DFT results

LaNi2In5 [Immm] by DFT (r2SCAN) → resistivity times mean free path along worst axis 22.1 ×10⁻¹⁶ Ω m²